Calculations on Sc2YAlSi4O14 in C2 with r²SCAN (remark: doubtful: the cell and its end members may not have kept one structure) yield an E$_{mix}$ (ref. ScYSi$_2$O$_7$ and ScAlSi$_2$O$_7$, both C2) of 28.21 meV/atom.